r²SCAN gives an In atom (neighbours O at 2.07, 2.07, 2.11, 2.16 and 2.23 Å; nearest metal In at 3.21 Å; 4.39 Å from the defect) at an O vacancy with one H 2.4 Å away (charge 0; as H on metal; the missing O was bonded to 3 In and 1 Ga; the metals nearest to the vacant site are Ga at 1.6 Å, In at 2.3 Å, In at 2.5 Å, In at 3.6 Å and Ga at 3.8 Å) in In-Ga-Zn oxide (amorphous, 3:1:1 metal atomic ratio) (remark: not checked against measurements; a learned potential made the glass; it may ionize in a larger cell; this method's Ga and In couplings were 30 to 70% too small in two measured radicals; the isotropic part lacks core polarization; this form is never the stable one in HSE06) an A_iso(¹¹⁵In) of 156 MHz, a smallest-magnitude principal value of the ¹¹⁵In hyperfine tensor of 153 MHz, a ¹¹⁵In A-tensor principal value (middle by absolute value) of 154 MHz and a ¹¹⁵In A-tensor principal value (largest by absolute value) of 159 MHz. r²SCAN gives an In atom (neighbours O at 2.06, 2.14, 2.16, 2.20 and 2.20 Å; H at 2.17 Å; nearest metal Ga at 2.97 Å; 2.17 Å from the defect) at an O vacancy holding one H (charge 0; as H on metal; the missing O was bonded to 3 In and 1 Zn; nearest metals Zn at 1.8 Å, In at 1.9 Å, In at 2.3 Å, In at 2.3 Å and Ga at 3.5 Å) in amorphous InGaZnO4 (remark: not checked against measurements; a learned potential made the glass; it may ionize in a larger cell; this method's Ga and In couplings were 30 to 70% too small in two measured radicals; the isotropic part lacks core polarization; this form is never the stable one in HSE06) an A_iso(¹¹⁵In) of 235 MHz, a smallest-magnitude principal value of the ¹¹⁵In hyperfine tensor of 227 MHz, a ¹¹⁵In A-tensor principal value (middle by absolute value) of 228 MHz and a ¹¹⁵In A-tensor principal value (largest by absolute value) of 249 MHz. HSE06 on r2SCAN geometries predicts that an In atom (neighbours O at 2.16, 2.22, 2.27 and 2.30 Å; nearest metal In at 3.10 Å; 3.08 Å from the defect) with the most spin in its sphere at an O vacancy holding one H (charge 0; as H on metal; the missing O was bonded to 1 In and 3 Zn; nearest metals Zn at 1.8 Å, Zn at 2.3 Å, Zn at 2.3 Å, In at 3.1 Å and Zn at 3.6 Å) in In-Ga-Zn oxide (amorphous, 2:1:2 metal atomic ratio) (remark: not checked against measurements; a learned potential made the glass; this method's Ga and In couplings were 30 to 70% too small in two measured radicals; the isotropic part lacks core polarization; this form is never the stable one in HSE06) has an A_iso(¹¹⁵In) of 5825 MHz, a smallest-magnitude principal value of the ¹¹⁵In hyperfine tensor of 5730 MHz, a ¹¹⁵In A-tensor principal value (middle by absolute value) of 5738 MHz and a ¹¹⁵In A-tensor principal value (largest by absolute value) of 6006 MHz. LAK on r2SCAN geometries predicts that an In atom (neighbours O at 2.12, 2.43 and 2.45 Å; H at 1.76 Å; nearest metal Zn at 3.09 Å; 1.69 Å from the defect) with the most spin in its sphere at an O vacancy with one H 2.7 Å away (charge 0; as H on metal; the missing O was bonded to 2 In and 1 Zn; the metals nearest to the vacant site are In at 1.7 Å, Zn at 2.1 Å, In at 2.2 Å, In at 3.1 Å and Zn at 3.7 Å) in amorphous In-Zn oxide (In:Zn = 1:1) (remark: not checked against measurements; a learned potential made the glass; the isotropic part lacks core polarization; this form is never the stable one in HSE06) has an A_iso(¹¹⁵In) of 2416 MHz, a smallest-magnitude principal value of the ¹¹⁵In hyperfine tensor of 2281 MHz, a ¹¹⁵In A-tensor principal value (middle by absolute value) of 2288 MHz and a ¹¹⁵In A-tensor principal value (largest by absolute value) of 2679 MHz. HSE06 on r2SCAN geometries gives an In atom (neighbours O at 2.06, 2.09, 2.18, 2.24 and 2.28 Å; nearest metal Ga at 3.03 Å; 2.2 Å from the defect) at an O vacancy with one H 3.9 Å away (charge 0; as H on metal; the missing O was bonded to 1 In and 2 Ga; the metals nearest to the vacant site are Ga at 1.4 Å, In at 2.2 Å, In at 2.5 Å, In at 2.6 Å and In at 3.6 Å) in a-In-Ga-O (cation ratio In:Ga = 3:1) (remark: not checked against measurements; a learned potential made the glass; this method's Ga and In couplings were 30 to 70% too small in two measured radicals; the isotropic part lacks core polarization; this form is never the stable one in HSE06) an A_iso(¹¹⁵In) of 469 MHz, a smallest-magnitude principal value of the ¹¹⁵In hyperfine tensor of 442 MHz, a ¹¹⁵In A-tensor principal value (middle by absolute value) of 443 MHz and a ¹¹⁵In A-tensor principal value (largest by absolute value) of 522 MHz. r²SCAN gives an In atom (neighbours O at 2.05, 2.18, 2.20, 2.21, 2.21 and 2.49 Å; nearest metal Ga at 3.11 Å; 4.61 Å from the defect) at an O vacancy (charge +1; the missing O was bonded to 3 Ga; nearest metals Ga at 1.8 Å, Ga at 1.9 Å, Ga at 2.2 Å, Zn at 2.8 Å and Ga at 3.5 Å) in In-Ga-Zn oxide (amorphous, 1:2:1 metal atomic ratio) (remark: not checked against measurements; a learned potential made the glass; this method's Ga and In couplings were 30 to 70% too small in two measured radicals; the isotropic part lacks core polarization; this form is never the stable one in HSE06) an A_iso(¹¹⁵In) of 52.4 MHz, a smallest-magnitude principal value of the ¹¹⁵In hyperfine tensor of 51.5 MHz, a ¹¹⁵In A-tensor principal value (middle by absolute value) of 51.8 MHz and a ¹¹⁵In A-tensor principal value (largest by absolute value) of 53.8 MHz.